DFT results

Calculations on Ba4CuPdZn2 (No. 187) with r2SCAN+rVV10 yield a density of states within about 0.4 eV of the Fermi energy of 0.847 states/eV per atom.